DFT results

According to r²SCAN, InGa2N2As (Imm2) has a lowest ω$_{opt}$(Γ) (< 0 if imaginary) of 70.15 1/cm.

At the r²SCAN level, Ca1 Ni1 Pd1 Si2 (No. 119) shows a lowest ω$_{opt}$(Γ) (< 0 if imaginary) of 137.1 1/cm.